DFT results

pyrite-type GeO$_{2}$, neutral Ge vacancy, cell size N$_{atoms}$ = 24; DFT-PBEsol; net spin magnetisation per cell 4 Bohr magnetons; largest atomic spin magnetic moment 0.445 Bohr magnetons
HfZrSeO$_{5}$, free-standing 2D crystal; SevenNet-0 (machine-learned potential); heat of formation -2.3 eV atom⁻¹